DFT results

Calculations on monoclinic AlGaO3 with revPBE (remark: doubtful: it includes the strain energy of another functional's geometry) yield a ΔE_mix vs. C2/m Al2O3 and C2/m Ga2O3 of 19.71 meV atom⁻¹.